Calculated properties

## the reaction AlClF* → AlF* + Cl* on Al/Ru-terminated RuAl(110)
RPBE//rev-vdW-DF2 results
forward activation barrier from the adsorbed reactant: 0.20 eV

## rock salt AlN with Be on 8.33% of the cation sites and Sn on 8.33% of the cation sites, stress-free, one quasi-random Al40Be4Sn4N48 cell
DFT-PBEsol results
remark: the same calculation in r2SCAN+rVV10 missed its lab check
relative energy with respect to the wurtzite phase: 285.8 meV per formula unit

## monoclinic HfO2 (P21/c), Ti on Hf's site next to Zr on Hf's site, charge +1, spin 1/2, about C1 symmetry, nucleus: O with 1 Ti at 1.88 Å and 2 Hf at 2.16 to 2.21 Å, 2.59 Å from the atom with the most spin
DFT-HSE06 results
p contribution to the site's PAW-sphere spin magnetisation: 0.080 electrons

## rhodium aluminide (RhAl) (Pm-3m), Re diffusion via vacancies, Al-site substitutional–vacancy pair, vacancy also on the Al site
optB86b-vdW on r2SCAN geometries results
remark: not checked against measurements
E_b(solute–vacancy), with E_b > 0 for attraction: 0.06 eV

## bond-breaking step that turns adsorbed CH3NHCH2 into adsorbed CH3NHCH plus hydrogen adatom on Co/Si-terminated CoSi2(110)
harmonic transition-state theory on RPBE//rev-vdW-DF2 results
remark: the barrier may be too low, as DFT didn't follow the whole path
log10(k_f/s⁻¹) at 200 °C: 1.6
log10(k_f/s⁻¹) at 300 °C: 3.7
log10(k_f/s⁻¹) at 400 °C: 5.1
log10 of the reverse rate coefficient in s⁻¹ per surface site at 300 °C, for unit coverages of the reacting species: 5.4

## F at the (11-23)[1-100] symmetric tilt grain boundary in hcp Ru, replacing Ru, 1.21 solute atoms per nm²
LAK + Landauer transport results
remark: the same calculation in r2SCAN missed its lab check on pure metals' clean boundaries; may not be converged
Δγ_GB (specific resistance change from the clean GB): 0.052 fΩ m²
areal resistance: 0.709 fΩ m²
average electron reflection coefficient: 55.4 %
ballistic Landauer conductance per unit area: 0.7806 ×10¹⁵ S/m²

## amorphous In-Ga-Zn oxide (In:Ga:Zn = 4:1:1), O atom (bonded to 4 In; 3.61 Å from the defect) at an O vacancy holding one H (charge -1; as H on metal; the missing O was bonded to 4 In; nearest metals In at 1.6 Å, In at 2.0 Å, In at 2.3 Å, In at 2.7 Å and In at 3.8 Å)
DFT-r2SCAN results
remark: such values missed their lab check; a learned potential made the glass; it may ionize in a larger cell; metals trap two of the electrons, and in HSE06 such forms are almost never as stable as charge +1
¹⁷O NMR quadrupolar coupling parameter C_Q: -2.81 MHz
EFG asymmetry parameter η: 0.32

## copper (Cu) (Fm-3m), ordered substitutional alloy with Al occupying 1/16 of the Cu sites, Cu15Al (neutral, Im-3m), loaded in tension along [110] with the transverse and shear stresses relaxed
RPBE results
remark: not checked against measurements; earlier instabilities weren't tested
ideal tensile strength (first maximum of the true stress): 4.27 GPa
nominal tensile strain at the stress maximum: 7.5 %
solute-induced relative change in the host's ideal strength in tension: -3.6 %

## splitting of the Ge–Ge bond of the SiGe model cluster Ge(SiH3)2(OH)-GeH3 in water with HF2⁻ as the etching species, 3 extra explicit H2O, [etchant] = 1 M, direct route, no adduct
LC-ωPBE-D3(BJ)/SMD//B3LYP-D4 results
remark: this method missed its lab check
reactant-complex free energy at 25 °C, referenced to the free reactants: 24.5 kJ/mol
ΔG(separated reactants → intermediate) at 25 °C, with the bond cleaved and a new substituent on the central atom: 138.3 kJ/mol
relative Gibbs energy of TS2 (hydrogen transfer, 25 °C, separated reactants as zero): 138.7 kJ/mol

## beta-gallium(III) oxide, S-Zn pair (S_O–Zn_Ga), charge 0, spin 1/2, on the Ga site with 4 O at a mean 1.84 Å and the O site with 3 Ga at a mean 1.91 Å, about Cs symmetry, nucleus: Zn with 3 O at 1.87 to 1.89 Å and 1 S at 2.31 Å, part of the defect, 2.31 Å from the atom with the most spin
r2SCAN on HSE06 geometries results
remark: this charge is never the stable one; the isotropic part lacks core polarization
isotropic hyperfine coupling constant of ⁶⁷Zn: -18.2 MHz
axial component (A∥ − A_iso)/2 of the ⁶⁷Zn hyperfine tensor: 3.58 MHz

## Si(110) surface with each topmost Si atom bonded to one H atom, etch step (*Si)(*SiH)2Si(OCH3) + HCl(g) → (*Si)(*SiH)SiCl(OCH3) + *SiH2 (HCl breaking the Si-Si chain bond), computational cell spanning 1.25 nm² in the surface plane
transition-state theory on r2SCAN+rVV10 results
remark: this method missed its lab check on barriers
common logarithm of the rate in s⁻¹ per empty site for crossing the barrier from the gas at 1 Torr and 25 °C: -19.2
common logarithm of the rate in s⁻¹ per empty site for crossing the barrier from the gas at 1 Torr and 250 °C: -9.7
common logarithm of the rate in s⁻¹ per empty site for crossing the barrier from the gas at 1 Torr and 600 °C: -4.5
decadic logarithm of the barrier-crossing rate constant in s⁻¹ from the adsorbed state at 25 °C: -13.0
decadic logarithm of the barrier-crossing rate constant in s⁻¹ from the adsorbed state at 250 °C: -2.0

## polar Pca2_1 Hf0.5Zr0.5O2(001) slab between the (110) faces of two molybdenum electrodes shorted together, 8 cation planes thick, ordered alloy, bcc Mo strained to fit the film, abrupt single-domain model, polarization counted from cubic fluorite, polarized from bottom to top, with one O vacancy between cation planes 7 and 8 from the bottom, on a site that is threefold in the bulk, one per 79 Å², neutral cell
r2SCAN+rVV10 results
remark: not checked against measurements
d(vacancy–nearest Zr) after relaxation: 2.08 Å
d(vacancy–nearest O) after relaxation: 2.42 Å
d(vacancy–nearest Hf) after relaxation: 2.12 Å

## magnesia (MgO), Li-vacancy pair (Li_Mg–V_Mg), charge -1, spin 1, about C2v symmetry, nucleus: O with 4 Mg at 2.10 to 2.20 Å and 1 Li at 2.22 Å, with the most spin, mean of 2 alike
DFT-HSE06 results
¹⁷O A_iso: -23.1 MHz
uniaxial hyperfine constant b of the oxygen-17 nucleus (A∥ = a + 2b): -60.2 MHz
electric quadrupole interaction constant eQV_zz/h of O-17: -15.5 MHz
EFG asymmetry parameter η: 0.05
integrated spin magnetization in the atom's Voronoi volume: 0.819 electrons
integrated s spin density inside the atomic PAW sphere: 0.012 electrons

## LaAlO3 with an amorphous structure, one H2 molecule
r2SCAN+rVV10 results
remark: not checked against measurements; a learned potential made the glass; in some cells a lower site may be missing, or a structure isn't fully relaxed
ΔE_sol (free gas → lowest-energy site, negative if exothermic, median over 5 cells): -0.01 eV
median solution energy over 5 cells with zero-point correction (most favourable site in each, relative to the free gas, negative if bound): 0.13 eV

## amorphous InGaZnO4 with 6.9 OH/nm², band of the antisymmetric deformation of SiH3 bonded to O (the lower in wavenumber of 2 such; one mode per cell) at the reacting site after the step O-H* + SiH3(NiPr2) → O-SiH3* + HNiPr2, cell covering 1.2 square nanometres
DFT-PBEsol results
remark: not checked against measurements; one small patch, and a learned potential made the glass; the product may have lower forms; rough, from few k-points
per-cell infrared absorption intensity summed over x and y in the surface plane: 200 km/mol

## decomposition of adsorbed CCHCHCHC to adsorbed CHCHC and adsorbed CHC on Rh(211) with 5.6 preadsorbed O atoms per nm², 1.07 nm² of surface per periodic cell
RPBE//rev-vdW-DF2 results
remark: the layer rearranges into a higher form than its reference, and a lower one may exist; the search may have missed a lower arrangement of the layer
forward activation barrier from the adsorbed reactant: 1.67 eV
reverse reaction barrier with respect to separately adsorbed products: 1.10 eV
transition-state destabilisation relative to the clean surface, both energies referenced to the gas (positive = less stable): 1.11 eV